Calculated properties

Q: What does HSE06+D3 give for TeSe (P3221)?
A: The cell volume per atom is 27.9 Å³/atom.

Q: What does r2SCAN+rVV10 give for K2ZrGe2O7 (C2/c)?
A: The shear modulus of elasticity is 44 GPa and the Young modulus is 109 GPa.

Q: What does DFT-r2SCAN give for Sc16Al5N12 (scandium aluminum nitride) (Pmma)?
A: The ρ_calc is 3.81 g/cm³, the formation energy ΔE_cp relative to the most competing phases is 43 meV/atom, the cohesive energy (E_coh) is 5.93 eV/atom and the electronic density of states at the Fermi level N(E_F) is 0.28 per eV per atom.

Task: estimate the DFT-HSE06 result for SrSF (Cmce).
Answer: calculated bandgap energy 2.73 eV

Q: What does DFT-r2SCAN give for Sc6Ti3C8 (scandium titanium carbide) (P-31m)?
A: The E_f is -0.61 eV/atom.

In experiments on Zn2SiO4 (willemite, R-3), the density is 4.04 g/cm³ (specific gravity of natural mineral).
Task: estimate the DFT-r2SCAN result for zinc orthosilicate-II.
Answer: ρ_calc 4.67 g/cm³, formation energy ΔE_cp relative to the most competing phases 16 meV/atom and cohesive energy (E_coh) 4.96 eV/atom

Task: estimate the r2SCAN+U result for Al3TiO6 (aluminum titanium oxide) (P1).
Answer: E_f -3.29 eV/atom

Q: What does r2SCAN+rVV10 give for InHf3Se6 (indium hafnium selenide) (P-31m)?
A: The cell volume per atom is 28.6 Å³/atom.